{"compound": "LaNi2GeN", "space_group": "Cmcm", "system": "(100) surface, 7.3 Å film", "method": "SG4", "remark": "doubtful: it includes the strain energy of another functional's geometry", "surface energy σ [J m-2]": 1.7}
{"compound": "MgY4In3", "space_group": "I4/mmm", "system": "(100) surface, 10.5 Å film", "method": "N12", "remark": "doubtful: it includes the strain energy of another functional's geometry", "surface energy σ [J m-2]": 1.1}
{"compound": "(110) Sc4PtIn3 surface", "space_group": "No. 123", "system": "6.8 Å thick", "method": "GGA-PBEsol", "surface energy σ [J m-2]": 1.2}
{"compound": "(101) ZrW4Mo5 surface", "space_group": "No. 123", "system": "9.3 Å thick", "method": "rev-vdW-DF2", "remark": "doubtful: it includes the strain energy of another functional's geometry", "surface energy σ [J m-2]": 3.6}
{"compound": "(11-20) BaNiCu2 surface", "space_group": "No. 160", "system": "8.3 Å thick", "method": "GGA-PBEsol", "surface energy σ [J m-2]": 1.0}
{"compound": "(100) La2PdZn surface", "space_group": "No. 11", "system": "11.1 Å thick", "method": "r²SCAN", "surface energy σ [J m-2]": 0.7}
{"compound": "(001) Ba2HfS2Se2 surface", "space_group": "No. 139", "system": "16.2 Å thick", "method": "DFT-LDA", "remark": "doubtful: it includes the strain energy of another functional's geometry", "surface energy σ [J m-2]": 0.4}
{"compound": "(10-10) LaAg2Sn surface", "space_group": "No. 194", "system": "12.4 Å thick", "method": "MACE-MPA-0 (machine-learned potential)", "surface energy σ [J m-2]": 0.9}
{"compound": "(10-10) Ti6In2N surface", "space_group": "No. 164", "system": "20.4 Å thick", "method": "DFT-LDA", "remark": "doubtful: it includes the strain energy of another functional's geometry", "surface energy σ [J m-2]": 1.9}
{"compound": "(100) LaRhSb2 surface", "space_group": "No. 129", "system": "13.1 Å thick", "method": "GGA-PBEsol", "surface energy σ [J m-2]": 0.9}
{"compound": "(010) Ti6TaIn5 surface", "space_group": "No. 65", "system": "19.7 Å thick", "method": "HSE", "remark": "doubtful: it includes the strain energy of another functional's geometry", "surface energy σ [J m-2]": 1.4}
{"compound": "(11-20) CoCu2Al surface", "space_group": "No. 160", "system": "5.2 Å thick", "method": "r²SCAN", "remark": "doubtful: it includes the strain energy of another functional's geometry", "surface energy σ [J m-2]": 1.6}